RPBE gives a lone Sn ad-atom on Fe(100) a nearest-neighbour distance to Fe at the saddle point for the most facile hop of 2.57 Å, a hTS of the easiest hop (zero at the clean surface's outermost atom) of 1.77 Å, a Bader charge at the saddle point of the lowest-barrier hop of 0.01 e and a Hirshfeld spin moment (absolute value) of the diffusing adatom at the top of the lowest hopping barrier of 0.19 Bohr magnetons.
BEEF-vdW on rescaled rev-vdW-DF2 geometries gives substitutional Mg at a top-layer Si site of the Si/Ti-terminated TiSi(210) surface (b shortest, a longest axis (b < c < a)) (remark: the same calculation in rev-vdW-DF2 missed its lab check on pure metals) a substitutional energy of Mg at the Si site (μ_Mg and μ_Si from the pure solids) of 2.02 eV and a ΔE_seg (this site minus the equivalent site at 5.0 Å depth) of -0.65 eV.
RPBE gives Sn atom migration along the coincidence-matched Rh(111)/TiN(111) heterointerface with Ti-terminated TiN (16:13 supercell match, relative rotation 13.9°, with the strain (-0.4% and -0.4%) applied to TiN) (remark: the same calculation in r2SCAN missed its lab check; an idealized interface; metastable, as the host can rebuild around the defect) a Sn–V pair migration energy along [-101] (Rh sites) of 1.77 eV and a Sn–V pair migration energy along [1-21] (Rh sites) of 1.77 eV.
DFT-r2SCAN gives an O atom (bonded to 1 In, 2 Ga and 1 Zn at 1.94 to 2.12 Å) in amorphous oxide with a metal composition of In:Ga:Zn = 1:4:1 (defect-free, melt-quenched sample 8) (remark: such values missed their lab check; a learned potential made the glass; the sign means little, as η is near 1) a ¹⁷O quadrupole coupling C_Q (eQV_zz/h) of 3.83 MHz and an asymmetry parameter η of the electric field gradient tensor of 0.96.
HSE06 on r2SCAN geometries gives an In atom (bonded to 5 O at 2.09 to 2.17 Å) (the lower in coupling of 2 such) in amorphous oxide with a metal composition of In:Ga:Zn = 3:1:1 (defect-free, melt-quenched sample 8) (remark: such values missed their lab check, which had only other elements; a learned potential made the glass) an indium-115 quadrupolar coupling C_Q of 149 MHz.
LAK on r2SCAN geometries gives an O atom (bonded to 1 Ga and 2 Zn; 2.93 Å from the defect) at an O vacancy holding one H (charge +1; as H on metal; the missing O was bonded to 1 Ga and 2 Zn; nearest metals Zn at 2.0 Å, Ga at 2.1 Å, Zn at 2.3 Å, Ga at 2.9 Å and Ga at 3.2 Å) in amorphous Ga-Zn mixed oxide with a molar Ga-to-Zn ratio of 1:1 (remark: such values missed their lab check; a learned potential made the glass) a ¹⁷O quadrupole coupling C_Q (eQV_zz/h) of 4.88 MHz.
PBE0-D3(BJ) on r2SCAN+rVV10 geometries gives the reaction Ge-O + HCl → Ge-Cl + H-O of one molecule with one Ge-O bond in GeO2 with an amorphous structure (single typical site: bond length 1.75 Å, Ge under attack with 4 O neighbors, departing O with 2 Ge neighbors and a bond angle of 126°) (remark: a learned potential made the glass; the highest of 2 saddles) a computed Eg (Γ point, TS) of 4.67 eV.
DFT-HSE06 predicts that Nb_Ga in hexagonal gallium(III) nitride (ground-state structure at each charge state q) (remark: not checked against measurements) has a lowest eigenvalue of the elastic dipole tensor in charge state 0 (positive for lattice expansion) of 4.7 eV, a second-largest principal component of the elastic dipole tensor for charge state 0 (positive if the defect expands the lattice) of 10.3 eV and a P1 in the 0 charge state (elastic dipole principal values ordered P1 ≥ P2 ≥ P3, positive for dilatation of the crystal) of 10.3 eV.
harmonic transition-state theory on optB88-vdW//rev-vdW-DF2 gives CH3C* → CH2C* + H* on Al/Cu-terminated θ-CuAl2(101) (remark: the same calculation in rev-vdW-DF2 missed its lab check on barriers) a lg(k_fwd/s⁻¹) at 200 °C of 2.3, a lg(k_fwd/s⁻¹) at 300 °C of 4.1 and a lg(k_fwd/s⁻¹) at 400 °C of 5.4.
optB88-vdW on rev-vdW-DF2 geometries predicts that an ordered monolayer of the amine C10H6F17N (R-NH2 → RNH2*, R = 1H,1H,2H,2H-perfluorodecyl) on bare AlN(10-10) surface (remark: this kind of calculation missed its lab check; at one density or more, protons moved, so the layer isn't quite the equation's product) has a SAM packing density with the lowest energy per adsorbate (2.16 vs 2.59 vs 3.24) of 2.59 molecules/nm².
r2SCAN+rVV10 predicts that the reaction Si-H + HCl → Si-Cl + H2 of one molecule with one Si-H bond in hydrogenated silicon-rich silicon nitride (SRN, a-SiN:H, H atomic fraction 13%) represented by Si52N56H16 (at one 1.5 Å bond picked for a low transition state and for a low product, with the attacked Si bonded to 1 H, 2 N and 1 Si, and the leaving H to 1 Si, with the molecule beside it, before it reacts) (remark: the glass is a bond-switching model) has a Bader charge on the attacked Si atom of 2.09 e, an atoms-in-molecules (AIM) net charge of the leaving hydrogen of -0.63 e, a net Bader charge on the reacting molecule's Cl of -0.43 e and a Bader charge on the transferred H atom of 0.35 e.
DFT-r2SCAN gives an O atom (bonded to 4 Zn at 1.93 to 2.12 Å) in amorphous Ga-Zn oxide (Ga:Zn = 1:5) (defect-free, quenched sample 5) (remark: such values missed their lab check; a learned potential made the glass) a ¹⁷O quadrupole coupling C_Q (eQV_zz/h) of 2.09 MHz and an asymmetry parameter η of the electric field gradient tensor of 0.76.
ωB97X-D3(BJ) predicts that the gas-phase protolysis TaHCp2(OH)2 + H2O → TaCp2(OH)3 + H2 has an entropy of activation at 298 K and 1 bar (singlet pathway, from separated reactants) of -150.4 J/(mol K) and a zero-point energy of the singlet transition state relative to the separated reactants of -8.1 kJ mol⁻¹.
optB88-vdW//rev-vdW-DF2 gives the reaction Mo(C6H6)2* + O* → Mo(cyclo[CCHCHCHCHCH])(C6H6)* + OH* on Mo(110) precovered with 9.1 O per nm² (in-plane cell area 1.75 nm²) (remark: the same calculation in rev-vdW-DF2 missed its lab check on clean surfaces' barriers; the barrier may be far too high, as the path may not begin at the reactant's lowest pose) a transition-state energy relative to the separately adsorbed reactants of 1.48 eV.
DFT-PBEsol gives AlN (wurtzite, overall cation-site occupancy: Mg 25%, Hf 25%, dopants in full columns along c) (Al24Mg12Hf12N48 cell at zero stress, uniform ferroelectric switching through the h-BN-like structure) (remark: the same calculation in r2SCAN+rVV10 missed its lab check; real films switch at far lower fields) a forward intrinsic coercive field (maximum-slope estimate from the switching path) of 6.6 MV/cm and an intrinsic coercive field for backward switching, from the steepest slope of the energy path of 6.7 MV/cm.
HSE06 on r2SCAN geometries predicts that an added Ni atom in a-As2Se3 (charge 0 e, most stable site in each amorphous cell, cell-averaged) (remark: not checked against measurements; a learned potential made the glass; the guest binds to a flaw of the glass in some cells) has a solution energy relative to a free nickel atom of -3.81 eV.
DFT-r2SCAN gives interstitial H near the Ge(001)/HfO2 interface (0.2 Å into the Ge from interface 1, the upper (001) face of Ge against HfO2, bonded to 1 O at charge +1, bonded to 1 O at charge -1, Fermi level at the VBM of Ge, against H2 molecules) (remark: one site in one model; includes a wider rearrangement of the stack; not checked against measurements) an E_form(q = +1) of -1.62 eV.
PBEsol on r2SCAN geometries predicts that the recoil ejection of Zn from the surface of rearranged form of fluorinated wurtzite ZnO(10-10), with F (outward kick perpendicular to the surface on the Zn atom (4 Zn-F plus 1 Zn-O surface bonds, 1.34 Å below the top atom), 1.34 nm² supercell at 0 K) (remark: not checked against measurements) has a vertical dissociation energy for removing a neutral zinc atom at fixed geometry of 8.31 eV.
HISS predicts that H interstitial in low-density amorphous InGaZnO4 (5.53 g/cm³) (independent structural model 2 with 168 atoms) (remark: a learned potential made the glass; the activation energy is too high, to judge by measurements) has an activation energy for long-range migration out of the deepest trap site, charge +1 of 1.32 eV.
r2SCAN+rVV10 gives a single platinum adatom at a close-packed step of Au(100) (remark: the adatom is metastable, as it's lower once it enters or rearranges the surface) a step attachment energy at the ascending step edge, relative to the terrace (negative if bound to the step) of -0.274 eV.
dielectric-dependent range-separated hybrid r2SCAN gives substitutional As on the Se site in freestanding 1T-HfSe2 monolayer (remark: such values missed their lab check) an E(+1/-1) - E_VBM of 0.55 eV, an E_CBM - E(+1/-1) of 1.50 eV and a (+1/-1) charge transition level relative to the vacuum level of -5.94 eV.
HSE06 ΔSCF predicts that an N atom (bonded to 3 Ga at 1.87 to 2.02 Å and 1 Al at 1.91 Å; 3.2 Å from the defect's centre; 1.0 Å into the Al0.25Ga0.75N from the interface at the Ga face (0001) of GaN) at an N vacancy (charge +3; 1.0 Å into the Al0.25Ga0.75N from the interface at the Ga face (0001) of GaN) in a stack of commensurately strained Al0.25Ga0.75N on (0001) GaN (remark: atoms' shifts narrowly missed their lab check; one small model of the interface; the alloy is an ordered stand-in) has a N 1s binding energy shift with respect to the same atom without the defect of 1.31 eV.
DFT-PBEsol gives a random distribution of Ag on the Co sublattice of cobalt disilicide (CoSi2) [#225] (Co-site fraction 36%, overall site fraction 12.1/100) a typical Ag–Ag NN distance of 3.77 Å, a typical nearest-neighbor distance from Ag to Co of 3.85 Å, a typical nearest-neighbor distance from Ag to Si of 2.49 Å, a typical Co–Co NN distance of 3.78 Å, a typical nearest-neighbor distance from Co to Si of 2.28 Å and a typical Si–Si NN distance of 2.55 Å.
HSE06 on r2SCAN geometries gives an O atom (bonded to 2 In and 2 Zn; 3.15 Å from the defect) at an O vacancy (charge 0; the missing O was bonded to 1 In and 2 Ga; nearest metals Ga at 1.1 Å, Ga at 1.7 Å, In at 2.6 Å, In at 3.0 Å and Zn at 3.3 Å) in amorphous oxide with a metal composition of In:Ga:Zn = 2:1:1 (remark: such values missed their lab check; a learned potential made the glass) a ¹⁷O quadrupole coupling C_Q (eQV_zz/h) of 3.84 MHz.
r2SCAN on HSE06 geometries predicts that B on Si's site next to Hf on Si's site in β-Si3N4 [P63/m] (charge 0, spin 1/2, about Cs symmetry, nucleus: N with 1 B at 1.59 Å, 1 Si at 1.76 Å and 1 Hf at 2.04 Å, with the most spin) (remark: in a test radical the isotropic part was over 25% off the all-electron value) has an isotropic ¹⁴N hfcc of 43.4 MHz and an axial part b of the ¹⁴N hyperfine interaction (A∥ = a_iso + 2b) of 32.5 MHz.
ωB97X-D3(BJ) predicts that gaseous SbCl2(OtBu)⁺ (doublet, cation of: (tert-butoxo)dichloroantimony) (remark: the ion is at best metastable) has a highest Hirshfeld spin population among the chlorine atoms of 0.02 and a Hirshfeld spin population on the tert-butoxide ligand of 0.95.
DFT-HSE06 gives a complex of two neighboring C_S defects, one in each S plane, in free-standing single-layer 2H-MoS2 (remark: such sites, shapes and spins missed their lab check) a μ_spin, net, at charge +1 of 1 Bohr magnetons, a μ_spin, net, at charge 0 of 0.0 Bohr magnetons, a μ_spin, net, at charge -1 of 1 Bohr magnetons and a μ_spin, net, at charge -2 of 0.0 Bohr magnetons.
LC-ωPBE-D3(BJ)/SMD//B3LYP-D4 gives the oxidation of the Al–N bond in the AlN cluster model Al(OH)2(H2O)-NH2 by H2O2 in aqueous solution (microsolvated by 3 additional H2O, c(etchant) = 1 mol/L, oxidation in multiple steps) (remark: this method missed its lab check; the change with temperature is unreliable; the metal has fewer neighbors than in many solids, so may react far more easily than its film; the metal may hold too few waters; ωB97M-V's barriers on metals are below measured ones) a log₁₀(k_TST/s⁻¹) per bond (80 °C, [etchant] = 1 M) of -14.6.
LAK on r2SCAN geometries gives an O atom (bonded to 2 Ga and 1 Zn; 2.73 Å from the defect) at interstitial H (charge -1; as a hydroxyl; nearest metals Ga at 2.4 Å, In at 2.5 Å, Ga at 2.5 Å, Zn at 2.6 Å and Zn at 2.6 Å) in amorphous In-Ga-Zn oxide (In:Ga:Zn = 5:1:6) (remark: such values missed their lab check; a learned potential made the glass; it may ionize in a larger cell; metals trap two of the electrons, and in HSE06 such forms are almost never as stable as charge +1; includes a lasting rearrangement of the glass) a ¹⁷O quadrupole coupling C_Q (eQV_zz/h) of 4.81 MHz.
r2SCAN+rVV10//rev-vdW-DF2 gives the reaction Co(acac)2(g) + 16 H2O(g) → Co(s) + 10 CO2(g) + 23 H2(g) (acac: acetylacetonate) (remark: this method missed its lab check, putting depositions too far uphill) a reaction energy (electronic) of 10.87 eV, a free energy of reaction, ΔGr, at 200 °C and a partial pressure of 1 bar for each gas of -1.79 eV, a free energy of reaction, ΔGr, at 300 °C and a partial pressure of 1 bar for each gas of -3.56 eV and a free energy of reaction, ΔGr, at 400 °C and a partial pressure of 1 bar for each gas of -5.39 eV.
DD-r2SCAN predicts that Pb on Zn's site in zinc-blende ZnS [F-43m] (net spin 1 μB at charge +1 and 0 μB at charge 0) (remark: such values missed their lab check) has a structural relaxation energy of the q = +1 state from the atomic positions of the q = 0 state of 0.42 eV, a Huang–Rhys factor on the q = +1 potential energy surface, starting from the q = 0 structure of 13, an effective phonon energy at charge +1, +1/0 configuration coordinate of 31 meV, a structural relaxation energy of the q = 0 state from the atomic positions of the q = +1 state of 0.48 eV, a Huang–Rhys factor on the q = 0 potential energy surface, starting from the q = +1 structure of 15 and an effective phonon energy at charge 0, +1/0 configuration coordinate of 31 meV.
HSE06 ΔSCF on r2SCAN geometries predicts that the C_Al-Ca_Al associate in sapphire (aluminium oxide) (charge -2, atom: C with 2 O at 1.32 to 1.40 Å, 1 Al at 2.25 Å and 1 Ca at 2.79 Å, part of the defect) (remark: such values missed their lab check) has a C 1s BE shift referenced to the carbon-on-aluminum defect with charge +1 of -4.90 eV.